Formula; Symmetry; System; Functional; Remark; Result
scandium sulfide (ScS2); No. 12; -; MACE-MPA-0+D3(BJ) (machine-learned potential); -; mean atomic volume 19.1 Å^3/atom
Al5P2AsSb2; No. 160; -; r2SCAN; -; mean atomic volume 24.4 Å^3/atom
SnGeSi6; No. 8; -; GFN1-xTB (tight binding); without LO-TO splitting; highest phonon wavenumber at q = 0 (without LO–TO splitting) 447 cm^-1
RhCu; P4mm; on the lattice of PtCu; r2SCAN; -; ρ × λ parallel to the c axis 11.65 10⁻¹⁶ Ω m²
LiBS2; I-42d; -; LAK; -; heat of formation -0.97 eV/atom
intermetallic CaAu3Al2; No. 191; -; optB86b-vdW; -; mean atomic volume 19.5 Å^3/atom
intermetallic TaAg3; No. 187; -; PBEsol; -; intrinsic resistivity at 300 K 13.7 micro-ohm cm
niobium palladium germanide (NbPdGe); No. 187; -; PBEsol; doubtful; Fermi-surface average of v_F 3.247 10⁵ m/s